DFT results

formula  space group  system  functional  remark  result
LaAu  Cmcm  (110) slab, La termination above Au  r2SCAN  -  surface energy σ 1.0 J/m²
Pr₂BiO₂  I4/mmm  (001) slab, Bi termination above Pr  r2SCAN  -  WF 5.0 eV
HP2-SiS₂  P2₁/c  Ti_Si defect, crystallographic site 4e, x/a = 0.37, y/b = 0.13, z/c = 0.0  r2SCAN with HSE06 band edges  -  (0/-1) level relative to the valence band maximum 2.98 eV; (0/-1) level's depth below the conduction band minimum 0.88 eV
C54 TiGe₂  -  Al as a dilute alloying solute  r2SCAN  it replaces Ge  solution energy E_sol at solute saturation 0.08 eV; solute-induced volume change 0.8 Å³ per solute atom
zinc-blende ZnS  F4̄3m  Cl_S-Va_S associate  HSE06  the host may rearrange around Cl_S–v_S(-1); shallow levels aren't counted  minimum stable defect charge q -1 e
Cu₄TiSe₄  I4̄2m  (001) slab, a half layer of Cu termination above 2 Se  r2SCAN  -  surface energy σ 0.6 J/m²
PbTi₃O₇  P2₁/m  Va_O defect, crystallographic site 2e, x/a = 0.83, y/b = 0.25, z/c = 0.94  DD-RSH-CAM  further charges may be stable  (+2/0) level relative to the valence band maximum 2.92 eV; (+2/0) level's depth below the conduction band minimum 1.10 eV
ferroelectric orthorhombic HfO₂  -  Al_Hf-Sr_Hf associate  HSE06  the host may rearrange around Al_Hf–Sr_Hf(-1)  metastable (-1/-2) level relative to the valence band maximum 2.12 eV; metastable (-1/-2) level's depth below the conduction band minimum 3.96 eV